Computed values

- LiZrPdGa (space group I-4m2): DFT-PBEsol (remark: doubtful) average ε<sub>∞</sub> 20.56, long-wavelength index of refraction (isotropic average) 4.534
- CaAl<sub>2</sub>Se<sub>4</sub> (space group Cccm): DFT-r2SCAN average ε<sub>∞</sub> 5.285, long-wavelength index of refraction (isotropic average) 2.299
- CsMgSbBr6 (space group P312), at 1.5 GPa: r2SCAN+D3(BJ) average ε<sub>∞</sub> 3.610, long-wavelength index of refraction (isotropic average) 1.900, double refraction (n<sub>e</sub> − n<sub>o</sub>) -0.129
- Cd<sub>2</sub>SnGeN<sub>4</sub> (space group I-4), cell parameters taken from Zn<sub>2</sub>SnGeN<sub>4</sub>: DFT-PBEsol (remark: doubtful) average ε<sub>∞</sub> 7.483, long-wavelength index of refraction (isotropic average) 2.736
- BeCd<sub>2</sub>STe<sub>2</sub> (space group Cm): DFT-PBEsol (remark: doubtful) average ε<sub>∞</sub> 7.902, long-wavelength index of refraction (isotropic average) 2.811
- CuAg2C3N3S3 (space group Cm): r2SCAN+D3(BJ)-ATM average ε<sub>∞</sub> 3.741, long-wavelength index of refraction (isotropic average) 1.934
- BaGeO3 (space group R-3), +0.5% biaxial strain in the (11-20) plane: r2SCAN+D3(BJ) average ε<sub>∞</sub> 3.845, long-wavelength index of refraction (isotropic average) 1.961; vs experiment: unstrained BaGeO3 (hexagonal): refractive index 1.726 (at 589 nm, greatest principal value)
- BaAl2Se2Te2 (space group Cccm): DFT-r2SCAN average ε<sub>∞</sub> 5.300, long-wavelength index of refraction (isotropic average) 2.302
- In2Al3As3P2 (space group Imm2), at 4 GPa: DFT-PBEsol (remark: doubtful) average ε<sub>∞</sub> 9.991, long-wavelength index of refraction (isotropic average) 3.161
- SnTaSbO<sub>6</sub> (space group C2): DFT-PBEsol (remark: doubtful) average ε<sub>∞</sub> 5.854, long-wavelength index of refraction (isotropic average) 2.420
- Ag2BeSiS4 (space group I-4, No. 82): DFT-r2SCAN average ε<sub>∞</sub> 5.856, long-wavelength index of refraction (isotropic average) 2.420, double refraction (n<sub>e</sub> − n<sub>o</sub>) -0.101
- KIn<sub>3</sub>F<sub>4</sub> (space group Pm): DFT-PBEsol average ε<sub>∞</sub> 5.893, long-wavelength index of refraction (isotropic average) 2.428
- LiAgGa2Te4 (space group I-42m): DFT-r2SCAN (remark: doubtful) average ε<sub>∞</sub> 8.333, long-wavelength index of refraction (isotropic average) 2.887
- RbAlBr<sub>3</sub>Cl<sub>3</sub> (space group P1): DFT-r2SCAN average ε<sub>∞</sub> 2.710, long-wavelength index of refraction (isotropic average) 1.646
- CaS<sub>3</sub> (calcium trisulfide) (space group Aea2), cell parameters taken from SrS<sub>3</sub>: DFT-PBEsol (remark: doubtful) average ε<sub>∞</sub> 5.984, long-wavelength index of refraction (isotropic average) 2.446
- InNbO<sub>4</sub> (indium orthoniobate) (space group F-43m): DFT-PBEsol average ε<sub>∞</sub> 2.395, long-wavelength index of refraction (isotropic average) 1.547, double refraction (n<sub>e</sub> − n<sub>o</sub>) 0.000, lowest Γ-point phonon frequency excluding acoustic modes (imaginary reported as negative) 21.81 1/cm